When a short-circuited Ir(111)/Hf0.5Zr0.5O2(111)/Ir(111) capacitor with the film in the ferroelectric Pca2_1 phase (6 cation planes thick, ordered alloy, fcc Ir strained to fit the film, abrupt single-domain model, polarization counted from cubic fluorite, with 1/2 O removed and 1/2 F added for each outermost cation at its top interface, polarized away from the top interface, planes counted from the interface that the polarization points away from) is calculated with r2SCAN+rVV10 (remark: not checked against measurements), the mean Bader charge per cation in cation plane 1 is 2.59 e, the mean Bader charge per cation in cation plane 2 is 2.67 e, the mean Bader charge per cation in cation plane 3 is 2.67 e, the mean Bader charge per cation in cation plane 4 is 2.67 e, the mean Bader charge per cation in cation plane 5 is 2.67 e and the mean Bader charge per cation in cation plane 6 is 2.55 e.
When a wurtzite-phase Al0.67Sc0.33N(0001) layer between two platinum (111) contacts held at the same potential (8 cation planes thick, ordered alloy with zigzag chains of the rarer cation, fcc Pt strained to fit the film, abrupt single-domain model, with Sc in place of all the outermost cations at its top interface, polarized away from the top interface, planes counted from the interface that the polarization points away from) is calculated with r2SCAN+rVV10 (remark: not checked against measurements), the mean Bader charge per cation in cation plane 1 is 1.79 e, the mean Bader charge per cation in cation plane 2 is 2.23 e, the mean Bader charge per cation in cation plane 3 is 2.23 e, the mean Bader charge per cation in cation plane 4 is 2.23 e, the mean Bader charge per cation in cation plane 5 is 2.23 e and the mean Bader charge per cation in cation plane 6 is 2.23 e.
When a ferroelectric o-phase (Pca21) ZrO2 (111) layer between two grounded Co (0001) contacts (6 cation planes thick, hcp Co strained to fit the film, abrupt single-domain model, polarization counted from cubic fluorite, planes counted from the interface that the polarization points away from) is calculated with r2SCAN+rVV10 (remark: not checked against measurements; an electrode reconstructed), the mean Bader charge per cation in cation plane 1 is 2.58 e, the mean Bader charge per cation in cation plane 2 is 2.68 e, the mean Bader charge per cation in cation plane 3 is 2.68 e, the mean Bader charge per cation in cation plane 4 is 2.68 e, the mean Bader charge per cation in cation plane 5 is 2.68 e and the mean Bader charge per cation in cation plane 6 is 2.51 e.
We ran r2SCAN+rVV10 on a wurtzite-phase Al0.67Sc0.33N(0001) layer between two molybdenum (110) contacts held at the same potential (8 cation planes thick, ordered alloy with zigzag chains of the rarer cation, at +1% biaxial strain, bcc Mo strained to fit the film, abrupt single-domain model, planes counted from the interface that the polarization points away from) (remark: not checked against measurements) and found that its mean Bader charge per cation in cation plane 1 is 2.18 e, its mean Bader charge per cation in cation plane 2 is 2.23 e, its mean Bader charge per cation in cation plane 3 is 2.23 e, its mean Bader charge per cation in cation plane 4 is 2.23 e, its mean Bader charge per cation in cation plane 5 is 2.23 e and its mean Bader charge per cation in cation plane 6 is 2.23 e.
When a metal–ferroelectric–metal stack (P4mm PbZr0.5Ti0.5O3 (001) film, VN (001) electrodes, short-circuited) (17 cation planes thick, ending in PbO, ordered alloy, rock-salt VN strained to fit the film, abrupt single-domain model, planes counted from the interface that the polarization points away from) is calculated with r2SCAN+rVV10 (remark: not checked against measurements), the mean Bader charge per cation in cation plane 1 is 1.31 e, the mean Bader charge per cation in cation plane 2 is 2.43 e, the mean Bader charge per cation in cation plane 3 is 1.39 e, the mean Bader charge per cation in cation plane 4 is 2.45 e, the mean Bader charge per cation in cation plane 5 is 1.40 e and the mean Bader charge per cation in cation plane 6 is 2.45 e.
We ran r2SCAN+rVV10 on a wurtzite-structured AlN(0001) thin film with ruthenium (0001) top and bottom electrodes shorted together (8 cation planes thick, hcp Ru strained to fit the film, abrupt single-domain model, with 1/3 N added for each outermost cation at its top interface, polarized away from the top interface, planes counted from the interface that the polarization points away from) (remark: not checked against measurements) and found that its mean Bader charge per cation in cation plane 1 is 2.39 e, its mean Bader charge per cation in cation plane 2 is 2.40 e, its mean Bader charge per cation in cation plane 3 is 2.40 e, its mean Bader charge per cation in cation plane 4 is 2.40 e, its mean Bader charge per cation in cation plane 5 is 2.40 e and its mean Bader charge per cation in cation plane 6 is 2.40 e.
When a wurtzite-structured ZnO(0001) thin film with rhenium (0001) top and bottom electrodes shorted together (8 cation planes thick, hcp Re strained to fit the film, single domain, planes counted from the interface that the polarization points away from) is calculated with r2SCAN+rVV10 (remark: not checked against measurements; an interface reacted), the mean Bader charge per cation in cation plane 1 is 0.91 e, the mean Bader charge per cation in cation plane 2 is 1.26 e, the mean Bader charge per cation in cation plane 3 is 1.26 e, the mean Bader charge per cation in cation plane 4 is 1.26 e, the mean Bader charge per cation in cation plane 5 is 1.26 e and the mean Bader charge per cation in cation plane 6 is 1.26 e.
When a shorted parallel-plate capacitor made of (0001)-oriented WZ Ga0.67Sc0.33N and (111)-oriented, carbon-terminated TiC electrodes (8 cation planes thick, ordered alloy (minority cations in zigzag chains), epitaxially strained rock-salt TiC, single polar domain, cation planes indexed along the polarization direction) is calculated with r2SCAN+rVV10 (remark: not checked against measurements; the electrode is strained by up to 6.3%; an electrode reconstructed; an interface reacted), the mean Bader charge per cation in cation plane 1 is 1.61 e, the mean Bader charge per cation in cation plane 2 is 1.69 e, the mean Bader charge per cation in cation plane 3 is 1.69 e, the mean Bader charge per cation in cation plane 4 is 1.69 e, the mean Bader charge per cation in cation plane 5 is 1.70 e and the mean Bader charge per cation in cation plane 6 is 1.70 e.
When a shorted parallel-plate capacitor made of (0001)-oriented WZ Al0.67Sc0.33N and (111)-oriented, titanium-terminated TiN electrodes (8 cation planes thick, ordered alloy with zigzag chains of the rarer cation, rock-salt TiN strained to fit the film, abrupt single-domain model, with Nb in place of the metal of the electrode's first plane at its top interface, polarized toward the top interface, planes counted from the interface that the polarization points away from) is calculated with r2SCAN+rVV10 (remark: not checked against measurements; the electrode is strained by up to 5.6%), the mean Bader charge per cation in cation plane 1 is 2.14 e, the mean Bader charge per cation in cation plane 2 is 2.23 e, the mean Bader charge per cation in cation plane 3 is 2.23 e, the mean Bader charge per cation in cation plane 4 is 2.23 e, the mean Bader charge per cation in cation plane 5 is 2.23 e and the mean Bader charge per cation in cation plane 6 is 2.23 e.
We ran r2SCAN+rVV10 on a wurtzite-phase ZnO(0001) film with top and bottom NiAl(110) electrodes shorted together (8-cation-layer film, NiAl (CsCl structure) strained to the film lattice, abrupt monodomain model, polarization pointing from the first layer to the last) (remark: not checked against measurements) and found that its mean Bader charge per cation in cation plane 1 is 1.21 e, its mean Bader charge per cation in cation plane 2 is 1.26 e, its mean Bader charge per cation in cation plane 3 is 1.26 e, its mean Bader charge per cation in cation plane 4 is 1.26 e, its mean Bader charge per cation in cation plane 5 is 1.27 e and its mean Bader charge per cation in cation plane 6 is 1.27 e.
We ran r2SCAN+rVV10 on a shorted capacitor of tetragonal (P4mm) PbTiO3 (001) between O-ended IrO2(110) electrodes (11 cation planes thick, ending in TiO2, rutile IrO2 strained to fit the film, abrupt single-domain model, planes counted from the interface that the polarization points away from) (remark: not checked against measurements; an electrode reconstructed) and found that its mean Bader charge per cation in cation plane 1 is 2.24 e, its mean Bader charge per cation in cation plane 2 is 1.43 e, its mean Bader charge per cation in cation plane 3 is 2.28 e, its mean Bader charge per cation in cation plane 4 is 1.43 e, its mean Bader charge per cation in cation plane 5 is 2.29 e and its mean Bader charge per cation in cation plane 6 is 1.43 e.
We ran r2SCAN+rVV10 on a shorted capacitor of tetragonal (P4mm) PbZr0.5Ti0.5O3 (001) between TiN(001) electrodes (16 cation planes thick, ending in (Zr,Ti)O2 below and PbO above, ordered alloy, rock-salt TiN strained to fit the film, abrupt single-domain model, polarized toward the top interface, planes counted from the interface that the polarization points away from) (remark: not checked against measurements; the electrode is strained by up to 5.5%) and found that its mean Bader charge per cation in cation plane 1 is 2.42 e, its mean Bader charge per cation in cation plane 2 is 1.40 e, its mean Bader charge per cation in cation plane 3 is 2.45 e, its mean Bader charge per cation in cation plane 4 is 1.40 e, its mean Bader charge per cation in cation plane 5 is 2.45 e and its mean Bader charge per cation in cation plane 6 is 1.40 e.